Simulation summary

r²SCAN+rVV10 gives the etch step (*O)3SiF + PF5(g) → (*O)2SiF2 + *OPF4 (PF5 breaking the Si-O back bond) on (101)-oriented α-cristobalite SiO2 with 4.9 single surface silanol groups per square nanometer (lateral cell size: 1.63 nm²) a Si-F distance at the transition state (a bond that the reaction forms) of 1.78 Å, a O-P distance at the transition state (a bond that the reaction forms) of 1.79 Å, a scissile F–P bond length in the transition structure of 1.83 Å and a scissile Si–O bond length in the transition structure of 1.91 Å.